Calculated properties

reaction HF + Si(GeH3)2(SiH3)(SiH2OH) → SiH2F(OH) + SiH(GeH3)2(SiH3) in aqueous solution, undissociated molecules at 1 mol/L in pure water, no explicit solvent
functional: DLPNO-CCSD(T)/CBS//B3LYP-D4 plus ωB97M-V/SMD solvation
remark: checked against only a few measurements; the continuum hydrates HF too weakly
Gibbs energy of reaction at 25 °C: -132.5 kJ/mol

the aqueous reaction H2O2 + Zr(OH)3(OZrF3) → ZrF3(OOH) + Zr(OH)4, undissociated molecules at 1 mol/L in pure water, no explicit solvent
functional: ωB97M-V/C-PCM//B3LYP-D4
remark: checked against only a few measurements
Gibbs energy of reaction at 25 °C: 8.6 kJ/mol

aqueous reaction Si(OCH3)3(CH=CH2) + H2O → Si(OH)(OCH3)2(CH=CH2) + CH3OH, undissociated molecules at 1 mol/L in pure water, no explicit solvent
functional: ωB97M-V/SMD//B3LYP-D4
remark: checked against only a few measurements
Gibbs energy of reaction at 25 °C: -8.8 kJ/mol
electronic energy of reaction: 3.9 kJ/mol

reaction HF + SiH2F(SiH3) → SiH2F2 + SiH4 in aqueous solution, undissociated molecules at 1 mol/L in pure water, no explicit solvent
functional: LC-ωPBE-D3(BJ)/SMD//B3LYP-D4
remark: checked against only a few measurements; the continuum hydrates HF too weakly
Gibbs energy of reaction at 25 °C: -132.2 kJ/mol

the aqueous reaction H2O + [PH(O)2(OPH(O)2)]²⁻ → [PH(O)2(OH)]⁻ + [PH(O)2(OH)]⁻, undissociated molecules at 1 mol/L in pure water, no explicit solvent
functional: r²SCAN-D4/SMD//B3LYP-D4
remark: checked against only a few measurements; continuum solvation is poor at so high a charge
Gibbs energy of reaction at 25 °C: -12.7 kJ/mol

reaction H2O + Sc(OH)2(OScF(OH)(H2O))(H2O) → ScF(OH)2(H2O) + Sc(OH)3(H2O) in water, undissociated molecules at 1 mol/L in pure water, no explicit solvent
functional: ωB97M-V/C-PCM//B3LYP-D4
remark: checked against only a few measurements
Gibbs energy of reaction at 25 °C: 42.6 kJ/mol

reaction H2O2 + Te(GeH3)(GeH2OH) → H2O + Te(GeH3)(OGeH2OH) in aqueous solution, undissociated molecules at 1 mol/L in pure water, no explicit solvent
functional: ωB97M-V/SMD//B3LYP-D4
remark: checked against only a few measurements
Gibbs energy of reaction at 25 °C: -234.6 kJ/mol
electronic energy of reaction: -248.2 kJ/mol

reaction HF + Ge(SiH3)2(OSiH3)2 → GeF(SiH3)(OSiH3)2 + SiH4 in aqueous solution, undissociated molecules at 1 mol/L in pure water, no explicit solvent
functional: DLPNO-CCSD(T)/CBS//B3LYP-D4 plus ωB97M-V/SMD solvation
remark: checked against only a few measurements; the continuum hydrates HF too weakly
Gibbs energy of reaction at 25 °C: -59.7 kJ/mol

reaction HF + SiBr(SiH3)3 → HBr + SiF(SiH3)3 in aqueous solution, undissociated molecules at 1 mol/L in pure water, no explicit solvent
functional: ωB97M-V/C-PCM//B3LYP-D4
remark: checked against only a few measurements
Gibbs energy of reaction at 25 °C: -8.6 kJ/mol

aqueous process yielding Si(OH)3(OP(O)(OH)2) + SiH4 from H3PO4 + Si(OH)3(SiH3), undissociated molecules at 1 mol/L in pure water, no explicit solvent
functional: PBE0-D3(BJ)/SMD//B3LYP-D4
remark: checked against only a few measurements
Gibbs energy of reaction at 25 °C: -102.9 kJ/mol

HCl + Ge(OH)3(OGe(OH)3) → GeCl(OH)3 + Ge(OH)4 (in water), undissociated molecules at 1 mol/L in pure water, no explicit solvent
functional: DLPNO-CCSD(T)/CBS//B3LYP-D4 plus ωB97M-V/SMD solvation
remark: checked against only a few measurements
Gibbs energy of reaction at 25 °C: -31.5 kJ/mol

HF + Zr(OH)3(OSi(OH)3) → Si(OH)4 + ZrF(OH)3 (in water), undissociated molecules at 1 mol/L in pure water, no explicit solvent
functional: PBE0-D3(BJ)/SMD//B3LYP-D4
remark: checked against only a few measurements; the continuum hydrates HF too weakly
Gibbs energy of reaction at 25 °C: -40.9 kJ/mol

aqueous-phase process H3PO4 + Si(OH)(SiH3)3 → H2O + Si(SiH3)3(OP(O)(OH)2), undissociated molecules at 1 mol/L in pure water, no explicit solvent
functional: ωB97M-V/SMD//B3LYP-D4
remark: checked against only a few measurements
Gibbs energy of reaction at 25 °C: 0.1 kJ/mol
electronic energy of reaction: -21.0 kJ/mol

HF + P(O)(OH)2(OP(O)(OH)2) → P(O)F(OH)2 + H3PO4 (in water), undissociated molecules at 1 mol/L in pure water, no explicit solvent
functional: ωB97M-V/SMD//B3LYP-D4
remark: checked against only a few measurements; the continuum hydrates HF too weakly
Gibbs energy of reaction at 25 °C: -36.3 kJ/mol
electronic energy of reaction: -26.4 kJ/mol

reaction HF + Si(OH)(NH2)2(NHSiH3) → SiH3(NH2) + SiF(OH)(NH2)2 in aqueous solution, undissociated molecules at 1 mol/L in pure water, no explicit solvent
functional: LC-ωPBE-D3(BJ)/SMD//B3LYP-D4
remark: checked against only a few measurements; the continuum hydrates HF too weakly
Gibbs energy of reaction at 25 °C: -78.6 kJ/mol

the aqueous reaction HF + Zn(OH)(OGa(OH)2(H2O))(H2O)2 → Ga(OH)3(H2O) + ZnF(OH)(H2O)2, undissociated molecules at 1 mol/L in pure water, no explicit solvent
functional: LC-ωPBE-D3(BJ)/SMD//B3LYP-D4
remark: checked against only a few measurements; the continuum hydrates HF too weakly
Gibbs energy of reaction at 25 °C: 12.1 kJ/mol

HF + Si(OH)3(OIn(OH)2(H2O)) → Si(OH)4 + InF(OH)2(H2O) (in water), undissociated molecules at 1 mol/L in pure water, no explicit solvent
functional: LC-ωPBE-D3(BJ)/SMD//B3LYP-D4
remark: checked against only a few measurements; the continuum hydrates HF too weakly
Gibbs energy of reaction at 25 °C: -30.6 kJ/mol

reaction H3PO4 + SiF3(OB(OH)2) → SiF3(OP(O)(OH)2) + B(OH)3 in aqueous solution, undissociated molecules at 1 mol/L in pure water, no explicit solvent
functional: PBE0-D3(BJ)/SMD//B3LYP-D4
remark: checked against only a few measurements
Gibbs energy of reaction at 25 °C: 8.6 kJ/mol

aqueous reaction HF + Si(OH)3(C(SiH3)3) → SiF(OH)3 + SiH3(CH(SiH3)2), undissociated molecules at 1 mol/L in pure water, no explicit solvent
functional: ωB97M-V/C-PCM//B3LYP-D4
remark: checked against only a few measurements
Gibbs energy of reaction at 25 °C: -121.2 kJ/mol

aqueous reaction H2O + [GeF6]²⁻ → HF + [GeF5(OH)]²⁻, undissociated molecules at 1 mol/L in pure water, no explicit solvent
functional: DLPNO-CCSD(T)/CBS//B3LYP-D4 plus ωB97M-V/SMD solvation
remark: checked against only a few measurements; the continuum hydrates HF too weakly; continuum solvation is poor at so high a charge
Gibbs energy of reaction at 25 °C: 52.8 kJ/mol

reaction SiHF2(GeH3) + H2O → SiHF2(OH) + GeH4 in aqueous solution, undissociated molecules at 1 mol/L in pure water, no explicit solvent
functional: DLPNO-CCSD(T)/CBS//B3LYP-D4 plus ωB97M-V/SMD solvation
remark: checked against only a few measurements
Gibbs energy of reaction at 25 °C: -115.3 kJ/mol

the aqueous reaction Cl2 + Ge(OH)2(GeH3)2 → GeH3Cl + GeCl(OH)2(GeH3), undissociated molecules at 1 mol/L in pure water, no explicit solvent
functional: r²SCAN-D4/SMD//B3LYP-D4
remark: checked against only a few measurements
Gibbs energy of reaction at 25 °C: -322.3 kJ/mol

reaction H2O + SiCl(OH)(OSiH3)2 → HCl + Si(OH)2(OSiH3)2 in aqueous solution, undissociated molecules at 1 mol/L in pure water, no explicit solvent
functional: ωB97M-V/C-PCM//B3LYP-D4
remark: checked against only a few measurements
Gibbs energy of reaction at 25 °C: -18.8 kJ/mol

aqueous-phase process H2SO4 + Si(OH)(OSiH3)3 → H2O + Si(OSiH3)3(OS(O)2(OH)), undissociated molecules at 1 mol/L in pure water, no explicit solvent
functional: ωB97M-V/SMD//B3LYP-D4
remark: checked against only a few measurements
Gibbs energy of reaction at 25 °C: 18.0 kJ/mol
electronic energy of reaction: -4.4 kJ/mol

the aqueous reaction H3PO4 + Si(OH)2(NHSiH3)(OP(O)(OH)2) → SiH3(NH2) + Si(OH)2(OP(O)(OH)2)2, undissociated molecules at 1 mol/L in pure water, no explicit solvent
functional: DLPNO-CCSD(T)/CBS//B3LYP-D4 plus ωB97M-V/SMD solvation
remark: checked against only a few measurements
Gibbs energy of reaction at 25 °C: -42.6 kJ/mol

aqueous reaction between Nb(O)(OH)2(ONb(O)(OH)2) and H3PO4 that yields P(O)(OH)2(ONb(O)(OH)2) plus Nb(O)(OH)3, undissociated molecules at 1 mol/L in pure water, no explicit solvent
functional: DLPNO-CCSD(T)/CBS//B3LYP-D4 plus ωB97M-V/SMD solvation
remark: checked against only a few measurements
Gibbs energy of reaction at 25 °C: 5.4 kJ/mol

reaction H2O + Si(OSiH3)3(NHSiH3) → SiH3(NH2) + Si(OH)(OSiH3)3 in aqueous solution, undissociated molecules at 1 mol/L in pure water, no explicit solvent
functional: ωB97M-V/SMD//B3LYP-D4
remark: checked against only a few measurements
Gibbs energy of reaction at 25 °C: -34.3 kJ/mol
electronic energy of reaction: -17.4 kJ/mol

reaction SiF(NH2)2(N(SiH3)2) + H2O → SiF(OH)(NH2)2 + SiH3(NHSiH3) in aqueous solution, undissociated molecules at 1 mol/L in pure water, no explicit solvent
functional: DLPNO-CCSD(T)/CBS//B3LYP-D4 plus ωB97M-V/SMD solvation
remark: checked against only a few measurements
Gibbs energy of reaction at 25 °C: -40.5 kJ/mol

HBr + Si(OH)3(OAl(OH)2(H2O)) → Si(OH)4 + AlBr(OH)2(H2O) (in water), undissociated molecules at 1 mol/L in pure water, no explicit solvent
functional: PBE0-D3(BJ)/SMD//B3LYP-D4
remark: checked against only a few measurements
Gibbs energy of reaction at 25 °C: -23.7 kJ/mol

aqueous reaction CH6O6Si4 (SMILES C[Si]12O[SiH]3O[SiH](O[SiH](O3)O1)O2) + H2O → CH8O7Si4 (SMILES C[Si]1(O)O[SiH]2O[SiH](O)O[SiH](O2)O1), undissociated molecules at 1 mol/L in pure water, no explicit solvent
functional: ωB97M-V/SMD//B3LYP-D4
remark: checked against only a few measurements
Gibbs energy of reaction at 25 °C: -39.7 kJ/mol
electronic energy of reaction: -65.3 kJ/mol

the aqueous reaction CH3C(O)OOH + Ge(OH)3(GeH3) → CH3COOH + Ge(OH)3(OGeH3), undissociated molecules at 1 mol/L in pure water, no explicit solvent
functional: r²SCAN-D4/SMD//B3LYP-D4
remark: checked against only a few measurements
Gibbs energy of reaction at 25 °C: -352.5 kJ/mol

aqueous reaction H8F2O5Si5 (SMILES F[Si]1(F)O[SiH2]O[SiH2]O[SiH2]O[SiH2]O1) + H3PO4 → SiF2(OP(O)(OH)2)(OSiH2OSiH2OSiH2OSiH2OH), undissociated molecules at 1 mol/L in pure water, no explicit solvent
functional: ωB97M-V/C-PCM//B3LYP-D4
remark: checked against only a few measurements
Gibbs energy of reaction at 25 °C: 44.5 kJ/mol